{"formula": "tetragonal ordered KTa0.5Nb0.5O3", "sg": "P4/mmm, No. 123", "case": "neutral Vac_O defect (next to 2 Ta), 40-atom cell", "xc": "PBEsol", "theoretical max. energy gap near EF [eV]": 1.780, "theoretical gap between the highest occupied and lowest unoccupied levels [eV]": 0.000, "experiment": "undoped KTa0.5Nb0.5O3 (alloy): band gap = 3.6 eV"}
{"formula": "monoclinic ordered Sc0.6Al0.4N", "sg": "C2/m, No. 12", "xc": "PBE", "theoretical minimum vertical band gap [eV]": 1.518}
{"formula": "cubic BaLiO6ReSr", "sg": "F-43m, No. 216", "xc": "PBEsol", "remark": "doubtful", "harmonic average of the effective mass of holes over crystal directions [m_0]": 1.807}
{"formula": "tetragonal ordered Ta0.5Nb0.5Se4", "sg": "P422, No. 89", "case": "(100) surface, 18.0 Å film", "xc": "PET-OMAD-S (machine-learned potential)", "γ_surf [J/m²]": 0.08}